r2SCAN+rVV10 predicts that Sr2OTe (space group P4/nmm) (temperature: 600 K) has a frequency below which heat is carried in 100 nm grains (50%) of 64 cm-1 and a frequency below which heat is carried in 100 nm grains (90%) of 168 cm-1.

r2SCAN+U predicts that FeAuF6 (space group R-3) (temperature: 300 K) has a frequency below which heat is carried in 100 nm grains (50%) of 56 cm-1 and a frequency below which heat is carried in 100 nm grains (90%) of 144 cm-1.

r2SCAN+rVV10 predicts that MgBe2Te3 (space group Cc) (temperature: 300 K) has a frequency below which heat is carried in 100 nm grains (50%) of 74 cm-1 and a frequency below which heat is carried in 100 nm grains (90%) of 114 cm-1.

r2SCAN+rVV10 predicts that BaCu2Te2 (space group Pnma) (temperature: 300 K) has a frequency below which heat is carried in 100 nm grains (50%) of 48 cm-1 and a frequency below which heat is carried in 100 nm grains (90%) of 102 cm-1.

r2SCAN gives rocksalt gallium(II) telluride (space group Fm-3m) (temperature: 300 K) a frequency below which heat is carried in 100 nm grains (50%) of 74 cm-1 and a frequency below which heat is carried in 100 nm grains (90%) of 102 cm-1.

r2SCAN+U gives CrGeVO6 (space group P42nm) (at 600 K) a frequency below which heat is carried in 100 nm grains (50%) of 135 cm-1 and a frequency below which heat is carried in 100 nm grains (90%) of 346 cm-1.

r2SCAN+rVV10 gives Sr4SbNTe (space group Cmcm) (temperature: 600 K) a frequency below which heat is carried in 100 nm grains (50%) of 47 cm-1 and a frequency below which heat is carried in 100 nm grains (90%) of 346 cm-1.

r2SCAN gives SrB2S4 (space group Cccm) (at 600 K) a frequency below which heat is carried in 100 nm grains (50%) of 165 cm-1 and a frequency below which heat is carried in 100 nm grains (90%) of 297 cm-1.